{"formula": "gallium(III) nitride (GaN)", "case": "W_Ga defect, q = +2, S = 1/2, approximate Cs symmetry", "xc": "DD-PBE0 on HSE06 geometries", "spin population summed over all Ga atoms [electrons]": 0.11, "spin population summed over all N atoms [electrons]": 0.20, "spin population summed over all W atoms [electrons]": 0.69}